Computed values

* monoclinic Mg₂SnSiN₄ (Pc, monoclinic): r2SCAN formation energy per atom -0.9 eV/atom
* tetragonal Ta₃WNi₂N (P4mm, tetragonal): r2SCAN (remark: the magnetic order is undecided) magnetic moment 0.0 Bohr magnetons per atom
* tetragonal Ru₂TiAl (P4/mmm, tetragonal): r2SCAN formation energy per atom -0.8 eV/atom
* Zn9B2N8 (P213): r2SCAN ρ_calc 5.97 g cm⁻³, crystal binding energy relative to isolated atoms 3.48 eV/atom